Calculated properties

triclinic CdAlInGeSbAs3 (space group P1, no. 1) by r2SCAN0 (remark: doubtful: it includes the strain energy of another functional's geometry) → E_mix (ref. CdIn2GeSbAs3 and CdAl2GeSbAs3, both Cm) -2.155 meV atom⁻¹